First-principles data

amorphous Si0.85Ba0.15O0.7N0.76 was studied in r²SCAN+rVV10 (remark: a learned potential made the glass), where its mass density equals 3.183 g/cm^3, its Young's modulus equals 110 GPa, its mean cationic coordination number ⟨CN⟩ equals 4.54, its bond length averaged over all bonds equals 2.010 Å and its ΔE_form equals -1.98 eV/atom.
Within r²SCAN+rVV10, amorphous Ge33S67 (remark: a learned potential made the glass) is found to have a mass density of 2.699 g/cm^3, a Young's modulus of 15.4 GPa, an average atomic coordination of 2.65, a bond length averaged over all bonds of 2.233 Å and a ΔE_form of -0.279 eV/atom.
amorphous Fe68B26Ta6 was studied in r2SCAN (remark: a learned potential made the glass), where its mass density equals 8.182 g/cm^3, its average atomic coordination equals 11.9, its bond length averaged over all bonds equals 2.463 Å and its ΔE_form equals -0.0160 eV/atom.
amorphous Si0.42Al0.23Zr0.23Sr0.12O0.81N0.64 was studied in r²SCAN+rVV10 (remark: a learned potential made the glass), where its mass density equals 3.761 g/cm^3, its Young's modulus equals 123 GPa, its mean cationic coordination number ⟨CN⟩ equals 4.84, its bond length averaged over all bonds equals 2.022 Å and its ΔE_form equals -2.36 eV/atom.
amorphous HfO2-In2O3-SnO2-Ga2O3 (molar ratio 37.9:17:31.4:13.7) was studied in r²SCAN+rVV10 (remark: a learned potential made the glass), where its mass density equals 7.215 g/cm^3, its Young's modulus equals 119 GPa, its mean cationic coordination number ⟨CN⟩ equals 5.62, its bond length averaged over all bonds equals 2.070 Å and its ΔE_form equals -2.40 eV/atom.
amorphous Si61Al39 oxide was studied in r²SCAN+rVV10 (remark: a learned potential made the glass), where its mass density equals 2.390 g/cm^3, its Young's modulus equals 77.9 GPa, its mean cationic coordination number ⟨CN⟩ equals 4.06, its bond length averaged over all bonds equals 1.681 Å and its ΔE_form equals -3.00 eV/atom.
amorphous Hf0.86Zr0.14O1.41N0.4 was studied in r²SCAN+rVV10 (remark: a learned potential made the glass), where its mass density equals 9.252 g/cm^3, its Young's modulus equals 165 GPa, its mean cationic coordination number ⟨CN⟩ equals 6.22, its bond length averaged over all bonds equals 2.126 Å and its ΔE_form equals -3.25 eV/atom.
Within r²SCAN+rVV10, amorphous Ta2O5-ZrO2-BaO-SiO2 (molar ratio 47.1:22.1:19.1:11.8) (remark: a learned potential made the glass) is found to have a mass density of 6.791 g/cm^3, a Young's modulus of 88.2 GPa, a mean cationic coordination number ⟨CN⟩ of 6.01, a bond length averaged over all bonds of 2.127 Å and a ΔE_form of -3.17 eV/atom.